Computed values

Q: What does r2SCAN meta-GGA give for a neutral Ru vacancy in Ca2RuIrO6 (space group C2/m) (Ru-rich)?
A: The unrelaxed formation energy is 5.94 eV and the change of net moment is 6 μB.

Q: What does r2SCAN meta-GGA give for a N–N defect pair (N_O–N_O) in monoclinic O2Zr?
A: The metastable transition level above valence band (+1/0) is 2.17 eV, the metastable transition level above valence band (0/-1) is 2.34 eV and the metastable transition level above valence band (-1/-2) is 1.21 eV.

Task: estimate the r2SCAN with HSE06 band edges result for Cd-site Tb (Tb_Cd) in stannite CdCu2Se4Sn (space group I-42m) (remark: 4f levels left out).
Answer: transition level above valence band (+1/0) 0.60 eV and transition level below conduction band (+1/0) 0.00 eV

Task: estimate the r2SCAN with HSE06 band edges result for a Si antisite on the Ge site (Si_Ge) in ordered CaMgGe0.5Si0.5 (space group P4mm) (in the growth limit that most favours this defect).
Answer: formation energy with Fermi level in mid gap -0.09 eV

Task: estimate the r2SCAN meta-GGA result for the (110) surface of SmCu2In (space group Fm-3m) (ending in SmCu2In over SmCu2In).
Answer: work function 3.38 eV

Task: estimate the HSE06 hybrid DFT result for the (110) CrGa2MoO6 surface (space group C2/c) (top layer O, then Cr, from the bulk band edges).
Answer: ionization potential 5.59 eV

Task: estimate the r2SCAN+U result for the (001) FFeO3Te surface (space group P21/c) (top layer F, then FeO, from the bulk band edges).
Answer: ionization potential 8.51 eV

Q: What does r2SCAN+U give for the (101) surface of ZnNi4O5 (space group C2/m) (ending in ZnNi4O5 over ZnNi4O5)?
A: The surface energy is 1.07 J/m².

Task: estimate the r2SCAN+rVV10 with HSE06 band edges result for Mg on Cu's site in Cu2ZrTe3 (space group C2/m) (site 4i at 0.05 0 0.15, in the growth that favours it most).
Answer: formation energy with Fermi level in mid gap 1.03 eV

Q: What does r2SCAN+rVV10 give for the (001) orthorhombic Cl2Pb surface (top layer Cl, then Pb)?
A: The empty surface states below conduction bottom is 0.25 eV and the tensile surface stress averaged over directions is 0.0 N/m.

Q: What does r2SCAN meta-GGA give for the (001) spinel Cu2GeO4 surface (space group I41/amd) (top layer a half layer of Cu, then 2 O)?
A: The surface energy is 1.23 J/m².

Q: What does HSE06 hybrid DFT give for Al on C's site in Cs2PtC2 (space group P-3m1)?
A: The transition level above valence band (+1/0) is 0.16 eV, the transition level below conduction band (+1/0) is 1.77 eV, the transition level above valence band (0/-1) is 1.34 eV and the transition level below conduction band (0/-1) is 0.59 eV.